Simulation summary

With LAK on r2SCAN geometries, we obtain for a Ga atom (bonded to 4 O; 2.84 Å from the defect) at an O vacancy (charge 0; the missing O was bonded to 2 In and 1 Ga; nearest metals Ga at 1.5 Å, In at 1.7 Å, In at 2.5 Å, Ga at 2.8 Å and Zn at 3.1 Å) in amorphous In-Ga-Zn oxide (In:Ga:Zn = 2:3:1) (remark: such values missed their lab check; a learned potential made the glass) a nuclear quadrupole coupling constant C_Q of ⁷¹Ga of -4.9 MHz. Calculations on a Ga atom (bonded to 4 O and 1 H; to 4 O without the defect; 1.63 Å from the defect) at an O vacancy holding one H (charge -1; as H on metal; the missing O was bonded to 3 Ga; nearest metals Ga at 1.6 Å, Ga at 1.8 Å, Ga at 2.5 Å, Ga at 3.4 Å and Ga at 3.6 Å) in a-InGaO (In:Ga = 1:5) with r2SCAN (remark: such values missed their lab check; a learned potential made the glass; metals trap two of the electrons, and in HSE06 such forms are almost never as stable as charge +1) yield a nuclear quadrupole coupling constant C_Q of ⁷¹Ga of 12.2 MHz and an asymmetry parameter η of the electric field gradient tensor of 0.35. With LAK on r2SCAN geometries, we obtain for a Ga atom (bonded to 4 O at 1.76 to 1.99 Å) in amorphous In-Ga-Zn-O (In:Ga:Zn = 1:4:1) (no defects, quench #7) (remark: such values missed their lab check; a learned potential made the glass; the sign means little, as η is near 1) a nuclear quadrupole coupling constant C_Q of ⁷¹Ga of -36.0 MHz. Calculations on a Ga atom (bonded to 4 O; 3.67 Å from the defect) at interstitial H (charge -1; as H on metal; nearest metals Zn at 1.6 Å, Zn at 1.7 Å, Ga at 2.5 Å, Zn at 2.9 Å and Zn at 2.9 Å) in a-GaZnO (Ga:Zn = 1:2) with LAK on r2SCAN geometries (remark: such values missed their lab check; a learned potential made the glass; usually not the lowest form at this charge; includes a lasting rearrangement of the glass) yield a nuclear quadrupole coupling constant C_Q of ⁷¹Ga of -25.1 MHz. With r2SCAN, we obtain for a Ga atom (bonded to 4 O; 3.12 Å from the defect) at interstitial H (charge -1; as H on metal; nearest metals Zn at 1.7 Å, Ga at 1.7 Å, Zn at 2.8 Å, Ga at 3.1 Å and Ga at 3.1 Å) in amorphous Ga-Zn oxide (Ga:Zn = 5:1) (remark: such values missed their lab check; a learned potential made the glass; usually not the lowest form at this charge; the sign means little, as η is near 1) a nuclear quadrupole coupling constant C_Q of ⁷¹Ga of 18.0 MHz and an asymmetry parameter η of the electric field gradient tensor of 0.97. Calculations on a Ga atom (bonded to 4 O; 3.65 Å from the defect) at an O vacancy (charge +2; the missing O was bonded to 2 Ga and 2 Zn; nearest metals Ga at 2.1 Å, Ga at 2.3 Å, Zn at 2.4 Å, Zn at 2.7 Å and Ga at 3.6 Å) in a-GaZnO (Ga:Zn = 2:1) with r2SCAN (remark: such values missed their lab check; a learned potential made the glass) yield a nuclear quadrupole coupling constant C_Q of ⁷¹Ga of 14.4 MHz and an asymmetry parameter η of the electric field gradient tensor of 0.84. With HSE06 on r2SCAN geometries, we obtain for a Ga atom (with a share of the trapped electrons; neighbours O at 1.88, 1.90 and 1.93 Å; nearest metal In at 2.70 Å; 1.42 Å from the defect) at an O vacancy (charge 0; the missing O was bonded to 1 In and 3 Ga; nearest metals Ga at 1.4 Å, In at 2.0 Å, Ga at 2.3 Å, Ga at 2.6 Å and Ga at 3.5 Å) in amorphous In-Ga-Zn oxide (In:Ga:Zn = 1:2:1) (remark: such values missed their lab check; a learned potential made the glass) a nuclear quadrupole coupling constant C_Q of ⁷¹Ga of 15.6 MHz and an asymmetry parameter η of the electric field gradient tensor of 0.48. Calculations on a Ga atom (with a share of the trapped electrons; neighbours O at 1.85, 1.86 and 1.93 Å; nearest metal Ga at 2.37 Å; 2.02 Å from the defect) at an O vacancy (charge 0; the missing O was bonded to 2 Ga and 1 Zn; nearest metals Ga at 1.0 Å, Ga at 2.0 Å, Zn at 2.4 Å, Zn at 3.1 Å and Zn at 3.6 Å) in amorphous In-Ga-Zn-O (In:Ga:Zn = 1:3:6) with r2SCAN (remark: such values missed their lab check; a learned potential made the glass) yield a nuclear quadrupole coupling constant C_Q of ⁷¹Ga of -21.5 MHz and an asymmetry parameter η of the electric field gradient tensor of 0.87. Calculations on a Ga atom (bonded to 4 O; to 5 O without the defect; 2.31 Å from the defect) at an O vacancy holding one H (charge +1; as H on metal; the missing O was bonded to 2 Ga and 2 Zn; nearest metals Zn at 1.7 Å, Ga at 1.9 Å, Ga at 2.3 Å, Zn at 2.4 Å and Ga at 3.4 Å) in amorphous In-Ga-Zn-O (In:Ga:Zn = 1:3:2) with LAK on r2SCAN geometries (remark: such values missed their lab check; a learned potential made the glass) yield a nuclear quadrupole coupling constant C_Q of ⁷¹Ga of 17.7 MHz. Calculations on a Ga atom (bonded to 4 O at 1.82 to 1.97 Å) in amorphous In-Ga-Zn-O (In:Ga:Zn = 5:1:6) (no defects, quench #6) with LAK on r2SCAN geometries (remark: such values missed their lab check; a learned potential made the glass) yield a nuclear quadrupole coupling constant C_Q of ⁷¹Ga of 25.4 MHz. With r2SCAN, we obtain for a Ga atom (bonded to 4 O; 2.98 Å from the defect) at interstitial H (charge +1; as a hydroxyl; nearest metals Ga at 2.3 Å, Ga at 2.4 Å, In at 2.5 Å, Ga at 3.0 Å and In at 3.0 Å) in a-InGaO (In:Ga = 1:2) (remark: such values missed their lab check; a learned potential made the glass) a nuclear quadrupole coupling constant C_Q of ⁷¹Ga of -16.6 MHz and an asymmetry parameter η of the electric field gradient tensor of 0.32. Calculations on a Ga atom (bonded to 4 O at 1.82 to 1.88 Å) in amorphous In-Ga-Zn-O (In:Ga:Zn = 10:1:1) (no defects, quench #6) with r2SCAN with semicore states (remark: such values missed their lab check; a learned potential made the glass) yield a nuclear quadrupole coupling constant C_Q of ⁷¹Ga of 13.6 MHz.